Computed values

Calculations on an In atom (bonded to 6 O; 3.34 Å from the defect) at an O vacancy (charge +2; the missing O was bonded to 1 In and 2 Ga; nearest metals Ga at 2.1 Å, Ga at 2.2 Å, In at 2.9 Å, In at 3.3 Å and Ga at 3.4 Å) in amorphous In-Ga oxide (In:Ga = 1:2) with r²SCAN (remark: not checked against measurements; a learned potential made the glass; without the cell's charged background, about 0.2 eV higher per unit of positive charge; with the core hole its sign may differ) yield an In 1s BE shift (initial state only) vs. mean In BE of the defect-free film of 0.61 eV and an initial-state chemical shift of the In 1s XPS binding energy from the same atom's defect-free value of 0.56 eV.
Calculations on a vacancy–magnesium defect pair (v(O)–Mg(Hf)) in o-HfO2 (Pca21) (charge -1, spin 1/2, on the O site with 3 Hf at a mean 2.10 Å, about C1 symmetry, nucleus: Hf with 6 O at 2.01 to 2.23 Å, 3.56 Å from the atom with the most spin) with DD-PBE0 on HSE06 geometries (remark: hardly checked against measurements for such a metal; the electron may be partly the host's own; the orbital term is left out, and may be large; the isotropic part lacks core polarization) yield a Hf-177 isotropic HFCC of 101 MHz and a ¹⁷⁷Hf anisotropic hyperfine parameter b (A∥ = a + 2b) of 10.5 MHz.
With HSE06 on r2SCAN geometries, we obtain for an O atom (bonded to 4 In; 3.76 Å from the defect) at an O vacancy holding two H (charge +2; as one H on metal and a hydroxyl; the missing O was bonded to 3 In; nearest metals In at 2.2 Å, In at 2.3 Å, In at 2.4 Å, In at 3.2 Å and In at 3.2 Å) in amorphous In2O3 (remark: such values missed their lab check; a learned potential made the glass) a ¹⁷O quadrupolar coupling constant C_Q of -2.19 MHz.
With r2SCAN+rVV10 on r2SCAN geometries, we obtain for (111) cleavage through a layer of substitutional Bi on Cu sites in Cu (Fm-3m) (2.01 Bi atoms/nm² (1 per 9 primitive surface cells), charge-neutral supercell, cleaved between atomic layers 2.06 Å apart) (remark: the same calculation in r2SCAN missed its lab check) a change in relaxed ideal work of fracture per Bi atom (energy at the new surface minus that in the bulk, negative if embrittling) of -2.90 eV and a relative change in relaxed work of separation with respect to the pure crystal of -25.0 %.
With rev-vdW-DF2, we obtain for the loss of one Cl atom from adsorbed MoCl4 to the Mo(321) surface, leaving MoCl3* and Cl*, at a silicon precoverage of 5.4 atoms per nm² (1.11 nm² of surface per periodic cell) (remark: this method missed its lab check on clean surfaces' barriers) a transition-state energy relative to the gas-phase reactant of -3.77 eV and a transition-state energy relative to that on the clean surface, both referenced to the gas phase of 2.13 eV.
Calculations on the band of the Ga-O stretch of OH bonded to Ga (mixed with the antisymmetric Ga-O stretch of OH bonded to two Ga; the 2nd highest in wavenumber of 3 such; 2 modes per cell) on hydroxylated (010) β-Ga2O3 (OH coverage: 5.8 nm⁻² terminal, 5.8 nm⁻² bridging) (cell covering 1.4 square nanometres) with r2SCAN+rVV10 (remark: noisy force constants; less sure, as it couples to atoms that were held) yield a weight of the assigned motion in the band of 65 %.
With B3LYP-D4/C-PCM, we obtain for the first transition state in the aqueous oxidation of the Si-Si bond of Si(OH)3-SiH2BH3⁻ (a cluster model of boron-doped silicon) by HO2⁻ (3 further explicit waters, etchant at 1 mol/L, multistep oxidation; at this point: Si-O forms) (remark: continuum solvation is poor at so high a charge) a Si–Si distance to the leaving group of 2.357 Å, an imaginary frequency magnitude of 151 cm-1, an interatomic distance r(Si-O) for the developing bond of 2.335 Å and a bond angle between the attacking and departing groups of 79 deg.
With r2SCAN ΔSCF on r2SCAN+rVV10 geometries, we obtain for a C atom (in C4H12NO3Si; bonded to 3 H and N; one of 2 alike) of the adsorbed product of the step O-SiMe2(NMe2)* + O3 → O-SiMe(NMe2)(OOOMe)* (earlier: SiMe2(NMe2)2 binds at O-H and loses NMe2 as HNMe2) on α-cristobalite SiO2(101) with 4.9 single silanols per nm² (coverage 0.61 per nm²) (remark: its lab check passed, but had no case like this; the product may have lower forms) a BE(C 1s) relative to E_vac of the surface prior to adsorption (single-line experimental calibration) of 291.07 eV.
Calculations on oxygen-site phosphorus (P(O)) in cubic Dy2O3 with DD-RSH-CAM (remark: an unsure finite-size correction; the host's gap may be too wide; this method missed its lab check; 4f levels left out) yield a charge-state transition level (7+/5+) referenced to the VBM of 2.15 eV and a charge-state transition level (7+/5+) under the CBM of 4.57 eV.
With r²SCAN, we obtain for an O atom (bonded to 2 Ga and 1 Zn; 3.20 Å from the defect) at an O vacancy (charge 0; the missing O was bonded to 1 Ga and 2 Zn; nearest metals Ga at 1.5 Å, Zn at 1.6 Å, Zn at 1.8 Å, Zn at 2.9 Å and Zn at 3.8 Å) in amorphous Ga-Zn oxide (Ga:Zn = 1:1) (remark: such values missed their lab check; a learned potential made the glass) a ¹⁷O quadrupolar coupling constant C_Q of 5.05 MHz and an asymmetry parameter of the nuclear quadrupole interaction of 0.39.
With RPBE on r2SCAN geometries, we obtain for molybdenum-site silicon (Si(Mo)) in Mo3Al (Pm-3n) (chemical potentials bounded by the elemental phases or spontaneous vacancy formation, competing compounds not considered) (remark: not checked against measurements) a defect formation energy of dissolved Si, Mo-rich chemical potentials, bulk Si reference of 0.99 eV and a defect formation energy of dissolved Si, Al-rich chemical potentials, bulk Si reference of 0.69 eV.
Calculations on one Sc atom replacing one Si atom 0.5 Å under the Si-terminated (112) face of MoSi2 in its tetragonal form (scandium relaxes away from the ideal site) with rev-vdW-DF2 (remark: this method missed its lab check on pure metals) yield a substitution energy of Sc for Si relative to bulk Sc and bulk Si of -0.81 eV and a solute segregation energy (zero at the corresponding site 4.4 Å deep, negative where this site is more stable) of -1.60 eV.
Calculations on an O atom (bonded to 2 In and 1 Ga; 3.66 Å from the defect) at an O vacancy holding two H (charge +2; as one H on metal and a hydroxyl; the missing O was bonded to 3 In and 1 Zn; nearest metals Zn at 1.9 Å, In at 2.1 Å, In at 2.2 Å, Ga at 3.7 Å and In at 3.8 Å) in amorphous mixed oxide of indium, gallium and zinc in the atomic proportions 2:1:2 with r²SCAN (remark: such values missed their lab check; a learned potential made the glass) yield a ¹⁷O quadrupolar coupling constant C_Q of 5.03 MHz and an asymmetry parameter of the nuclear quadrupole interaction of 0.43.
With DFT-LDA, we obtain for polar orthorhombic (Pca21) HfO2 with Li on 6.25% of the cation sites and compensating vacancies on 4.69% of the O sites (stress-free, one quasi-random Hf30Li2O61 cell, uniform polarization reversal through the tetragonal structure) (remark: not checked against measurements; the tetragonal structure is distorted) a ferroelectric switching energy barrier of 22.6 meV per formula unit, an energy of the switched state relative to the initial state, with the dopant sites unchanged of 7.5 meV per formula unit and a half of the polarisation reversal 2P_s along the c-axis of 41.8 μC/cm2.
Calculations on an O atom (in C9H21O3Ti; bonded to C and Ti; accepting an H bond from O; one of 3 alike) of the adsorbed product of the step O-H* + Ti(OiPr)4 → O-Ti(OiPr)3* + iPrOH on hydroxylated anatase TiO2(001) slab with 4.7 terminally bound OH per nm² of surface (at a coverage of 0.78/nm²) with PBEsol ΔSCF on r2SCAN+rVV10 geometries (remark: not checked against measurements; the real surface's full reconstruction is left out; the product may have lower forms) yield an O 1s CLS relative to the O bonded to C and Ti in gas-phase titanium(IV) isopropoxide, Ti(OiPr)4 of -0.10 eV.
With optB88-vdW on rev-vdW-DF2 geometries, we obtain for an ordered monolayer of the alcohol C4H10O (R-OH → RO* + ½ H2, R = butyl) on clean Pt(111) (areal density 4.28 nm⁻², 2-molecule supercell) (remark: this kind of calculation missed its lab check; such changes were mostly too negative; noisy by about 0.05 eV) a work function shift relative to the uncoated surface of -1.01 eV.